TiN(111) with θ(O) = 1 at the next N sites and θ(H) = 1/3 on top of the O, reaction O-H* + Mo(NtBu)2(NMe2)2 → O-Mo(NtBu)2(NMe2)* + HNMe2 (with further changes of bonds; Mo(NtBu)2(NMe2)2 = bis(tert-butylimido)bis(dimethylamido)molybdenum), 1.62 nm² cell, gas at 10 Pa by transition-state theory on r2SCAN+rVV10 (remark: this method missed its lab check on sticking probabilities; a structure isn't fully relaxed; an upper limit; no saddle was found; other bonds change too) → base-10 logarithm of the per-site net rate in s⁻¹ at 150 °C, assuming no competing reactions 4.2, base-10 logarithm of the per-site net rate in s⁻¹ at 250 °C, assuming no competing reactions 4.1, base-10 logarithm of the per-site net rate in s⁻¹ at 350 °C, assuming no competing reactions 4.1, base-10 logarithm of the per-site net rate in s⁻¹ at 450 °C, assuming no competing reactions 4.0
NH₂/H-terminated Si(100)-(2×1) (one of each per dimer, all NH₂ on the same side of the dimer row), MoCl5 adsorbed on a full inhibitor layer of butanethiol (bound by BuSH + NH2* → C4H9S* + NH3; 3.4 per nm²), 1.18 nm² cell by r2SCAN+rVV10 (remark: not checked against measurements) → molecular adsorption energy (negative if bound) -0.66 eV
a-HfO₂ slab with 6.7 surface OH per nm², reaction O-H* + InCp → O-In* + CpH (InCp = (cyclopentadienyl)indium) at a full inhibitor layer of (dimethylamino)trimethylsilane (bound by SiMe3(NMe2) + H* → SiC3H9* + C2H7N; 2.5 per nm²), 1.19 nm² cell, gas at 10 Pa by transition-state theory on optB88-vdW//r2SCAN+rVV10 (remark: not checked against measurements; one patch of a glass that a learned potential made; with estimated vibrations) → Arrhenius activation energy for reaction from the adsorbed state (250 °C) 1.00 eV, lg(k/s⁻¹) for the reaction starting from the adsorbed state, 250 °C 2.9, log10(k_rev/s⁻¹) at 250 °C 4.7, k_B T² d ln k_des/dT for the gaseous product at 250 °C 0.48 eV, log10 of the desorption rate constant of the gaseous product in s⁻¹ at 250 °C 11.4, lg of the reactive collision probability at the surface at 250 °C -6.5
clean W(110) surface, reaction Hf(OtBu)4 → C16H35HfO4* + H* (by C-H scission; Hf(OtBu)4 = tetrakis(tert-butoxo)hafnium) at a full inhibitor layer of butanethiol (bound by BuSH → C4H9S* + ½ H2; 6.1 per nm²), 1.48 nm² cell, gas at 10 Pa by transition-state theory on rev-vdW-DF2//r2SCAN+rVV10 (remark: not checked against measurements; from a constrained structure, not a true saddle; the final products' energy is unknown; with estimated vibrations) → base-10 logarithm of the per-site net rate in s⁻¹ at 150 °C, assuming no competing reactions -80.6, base-10 logarithm of the per-site net rate in s⁻¹ at 250 °C, assuming no competing reactions -66.6, base-10 logarithm of the per-site net rate in s⁻¹ at 350 °C, assuming no competing reactions -57.0
amorphous SiO₂ with a methylated surface, used as a model of SiOCH, having 2.8 Si-CH₃ and 1.4 OH per square nanometer, reaction Ru(tmm)(CO)3 → Ru(tmm)(CO)2* + CO (Ru(tmm)(CO)3 = tricarbonyl(trimethylenemethane)ruthenium) at a full inhibitor layer of 1,3-diisopropylimidazol-2-ylidene (bound by IiPr + H* → C9H17N2*; 0.7 per nm²), 1.45 nm² cell by r2SCAN+rVV10 (remark: not checked against measurements; from a constrained structure, not a true saddle; one patch of a glass that a learned potential made; the slab may have a lower form) → ΔE‡ relative to the separated reactants 2.00 eV, activation energy E_a referenced to the adsorbed state 2.55 eV, TS energy on the inhibited surface relative to that on the uninhibited surface, each at its best site 0.80 eV
clean Ru(0001) surface, HfCl4 adsorbed on a full inhibitor layer of 1-octanethiol (bound by OctSH → C8H17S* + ½ H2; 5.7 per nm²), 1.57 nm² cell by transition-state theory on optB88-vdW//r2SCAN+rVV10 (remark: not checked against measurements; with estimated vibrations) → log10 of the rate constant for non-dissociative desorption in s⁻¹ at 150 °C 12.9
clean Mo(110) surface, reaction Si(OH)(OtBu)3 → Si(OH)(OtBu)2* + OtBu* (Si(OH)(OtBu)3 = tris(tert-butoxy)(hydroxy)silane) at a full inhibitor layer of aniline (bound by aniline → C6H6N* + ½ H2; 2.6 per nm²), less one molecule per cell,, 1.54 nm² cell by rev-vdW-DF2//r2SCAN+rVV10 (remark: not checked against measurements) → ΔE‡ relative to the separated reactants 1.42 eV, activation energy E_a referenced to the adsorbed state 2.65 eV, TS energy on the inhibited surface relative to that on the uninhibited surface, each at its best site 2.82 eV, energy change of reaction from isolated reactants to adsorbed products 0.30 eV
amorphous Si₃N₄ film surface with NH₂ and NH site densities of 4.3 and 4.3 nm⁻², respectively, tricarbonyl(trimethylenemethane)ruthenium adsorbed on a full inhibitor layer of phenol (bound by phenol → C6H5O* + H*; 1.7 per nm²), 1.16 nm² cell by transition-state theory on HSE06-D3(BJ)//r2SCAN+rVV10 (remark: not checked against measurements; one patch of a glass that a learned potential made; the slab has a lower form; with estimated vibrations) → Arrhenius parameter E_a of molecular desorption at 250 °C 0.73 eV, log10 of the rate constant for non-dissociative desorption in s⁻¹ at 150 °C 8.9, log10 of the rate constant for non-dissociative desorption in s⁻¹ at 250 °C 10.5, log10 of the rate constant for non-dissociative desorption in s⁻¹ at 350 °C 11.6
clean Cu(111) surface, reaction TiI4 → TiI3* + I* at a full inhibitor layer of butanethiol (bound by BuSH → C4H9S* + ½ H2; 6.1 per nm²), 1.48 nm² cell by optB88-vdW//r2SCAN+rVV10 (remark: not checked against measurements; a surface atom is drawn up, over an unknown barrier; from a constrained structure, not a true saddle; its electronic state is in doubt) → ΔE‡ relative to the separated reactants 2.02 eV, activation energy E_a referenced to the adsorbed state 2.77 eV, TS energy on the inhibited surface relative to that on the uninhibited surface, each at its best site 4.06 eV
amorphous Al2O3 with 7.2 OH per nm², carrying the product of O-H* + Ru(EtCp)(dmpd) → O-Ru(EtCp)* + Hdmpd, reaction Ru(EtCp)* + H2 → RuH(EtCp)* + H* (with that H on an atom that held the fragment), 1.11 nm² cell by optB88-vdW//r2SCAN+rVV10 (remark: not checked against measurements; one patch of a glass that a learned potential made; the slab has a lower form) → ΔE‡ relative to the separated reactants 0.70 eV, energy change of reaction from isolated reactants to adsorbed products 0.26 eV
disordered RuO2 layer on Ru(0001), with 3.8 OH per nm² (a model of ruthenium's native oxide), reaction O-H* + HfCpCl3 → O-Hf(C5H5)Cl2* + HCl (HfCpCl3 = trichloro(cyclopentadienyl)hafnium), 1.57 nm² cell by r2SCAN+rVV10 (remark: this method missed its lab check on barriers; a higher saddle may lie on the way; one patch of a glass that a learned potential made; other bonds change too) → ΔE‡ relative to the separated reactants -0.57 eV
hydrogen-passivated Si₀.₅Ge₀.₅(100)-(2×1) surface with a single H on every dimer atom, reaction Si-H* + Ru(dmbd)(CO)3 → Si-Ru(CO)3(dmbd·H)* (Ru(dmbd)(CO)3 = tricarbonyl(2,3-dimethylbutadiene)ruthenium), 1.22 nm² cell by r2SCAN+rVV10 (remark: not checked against measurements; one random arrangement of the alloy) → energy change of reaction from isolated reactants to adsorbed products -0.35 eV